First-principles data

Within HISS, a defect pair of Ge on the Si site and a Si vacancy (GeSi–VSi) in 4H-silicon carbide (both on k sites of Si, spin moment 2 μB in charge state -2 and 1 μB in charge state -3) (remark: the spin is unsure; the pair isn't bound at some charges; such values missed their lab check) is found to have an emission width at 0 K (hole capture at charge -3) of 0.43 eV. Within HISS, a defect pair of Al on the Ga site and Li on the Ga site (AlGa–LiGa) in wurtzite gallium nitride (#186) (μ_tot(q = -1) = 1 μB, μ_tot(q = -2) = 0 μB) (remark: such values missed their lab check) is found to have an emission width at 0 K (electron capture at charge -1) of 0.49 eV and an emission width at 0 K (hole capture at charge -2) of 0.45 eV. Within r2SCAN meta-GGA, a vacancy of O next to interstitial H in monoclinic HfO2 (P21/c) (on the O site with 3 Hf neighbours at a mean 2.08 Å, net spin 0 μB at charge +1 and 1 μB at charge 0) (remark: one charge is never the lowest (negative U); the host also self-traps holes; such values missed their lab check) is found to have an emission width at 0 K (hole capture at charge 0) of 0.50 eV.